With r2SCAN, we obtain for Sr2Ag9Zn6 (space group P6/mmm, hexagonal) an ε′(633 nm) of -13 and an optical dielectric constant (imaginary part, 633 nm) of 10.